DFT results

GGA-PBEsol run on RbLi2YCl6 (R-3, no. 148), (11-20)-oriented surface, 13.0 Å film finished: E_vac − E_CBM = 2.66 eV
r²SCAN run on Y2Ge3N4O3, (100) film, about 8 Å thick (on the ordered crystal's own axes), with As for the outermost N finished: E_vac − E_CBM = 5.09 eV
r²SCAN run on ordered MgSe0.5Te0.5 (P3m1, no. 156), (11-20)-oriented surface, 13.2 Å film finished: E_vac − E_CBM = 3.12 eV
HSE run on SrCaHgAs2 (Cmc21, no. 36), (010)-oriented surface, 17.0 Å film finished: E_vac − E_CBM = 2.21 eV
HSE run on Ba3Ni2O6 (I4/mmm, no. 139), (101)-oriented surface, 7.6 Å film finished: E_vac − E_CBM = 4.08 eV
GGA-PBEsol run on FrLiPo (P4/nmm, no. 129), (100)-oriented surface, 7.7 Å film finished: E_vac − E_CBM = 2.60 eV
r²SCAN run on Ga3P2As (C2/m), (100) surface, 11.8 Å film finished: E_vac − E_CBM = 3.94 eV
LDA run on SrAgP (P63/mmc), (11-20) surface, 8.7 Å film finished: E_vac − E_CBM = 3.15 eV
HISS run on InP (P42/mnm, no. 136), (001)-oriented surface, 18.7 Å film finished: E_vac − E_CBM = 3.98 eV [experimental value: InP (zinc blende, F-43m): electron affinity 4.38 eV (300 K)]
HSE run on double perovskite Sr2InReO6, (010)-oriented surface, 8.6 Å film finished: E_vac − E_CBM = 3.33 eV
HSE run on In3Ga2As4Sb (R3m, no. 160), (11-20)-oriented surface, 4.2 Å film finished: E_vac − E_CBM = 3.47 eV
HSE run on Cs2Ga2As2O (C2/m, no. 12), (110)-oriented surface, 7.6 Å film finished: E_vac − E_CBM = 1.33 eV
rVV10 run on KPb2C2O6F (P63/mmc, no. 194), sheet, 2 layers finished: E_vac − E_CBM = 2.44 eV
GGA-PBEsol run on NaLiTe (P4/nmm, no. 129), (100)-oriented surface, 6.7 Å film finished: E_vac − E_CBM = 2.98 eV
r2SCAN+D4+SOC run on BaMgS2 (Pmmn, no. 59), (100)-oriented surface, 12.5 Å film finished: E_vac − E_CBM = 1.82 eV
HSEsol run on Cd2Hg2ZnS5 (I-4m2), (100) surface, 8.1 Å film finished: E_vac − E_CBM = 4.26 eV
HSE06+D3(BJ) run on Cu2MoCl6 (R3, no. 146), sheet, 1 layer (remark: doubtful) finished: E_vac − E_CBM = 6.05 eV
HSE run on BaCaCdAs2 (Cmc21, no. 36), (100)-oriented surface, 8.8 Å film finished: E_vac − E_CBM = 2.80 eV
HISS+SOC run on Ba2MgAsSb (Cmc21), (100) surface, 9.5 Å film finished: E_vac − E_CBM = 2.56 eV
GGA-PBEsol run on UB2O6, sheet finished: E_vac − E_CBM = 5.43 eV
HISS+SOC run on Rb2SbF5 (Cmcm, no. 63), (001)-oriented surface, 10.2 Å film finished: E_vac − E_CBM = 1.38 eV
HSEsol run on ScTlGeCl6 (P312, no. 149), (11-20)-oriented surface, 6.7 Å film finished: E_vac − E_CBM = 3.06 eV
vdW-DF-cx run on Pd2S3 (Pmmn, no. 59), sheet, 1 layer finished: E_vac − E_CBM = 4.57 eV
HISS run on Cr2Ag2SbS6 (C2/m, no. 12), (010)-oriented surface, 5.4 Å film finished: E_vac − E_CBM = 4.55 eV